Simulation summary

hybrid DFT (HSE06) predicts that Ta substituting for Zr in Zr2SnSiTe2 (space group P-4m2) (1 out of 8) (remark: doubtful: it includes the strain energy of another functional's geometry) has a substitution energy of 2.4 eV.